DFT results

formula	space group	method	result
tetragonal AsBaNa	P4/nmm	DFT-PBEsol	effective mass of electrons 0.27 mₑ
cubic IrMgRhZr	F-43m	DFT-PBEsol	wavenumber of the lowest-lying optical phonon at the Brillouin zone centre (negative if imaginary) 155.0 cm⁻¹; total EPC strength λ 0.070; electronic mean free path at room temperature 36.99 nm
tetragonal Ni2PtSi3	P4/mmm	DFT-PBEsol	K_0 195 GPa
rhombohedral Br6Li2SbTl	R-3	DFT-HSE06	a 6.956 angstrom; lattice constant c 24.07 angstrom; density 4.048 g/cm³; average distance from each atom to its closest neighbor 2.802 angstrom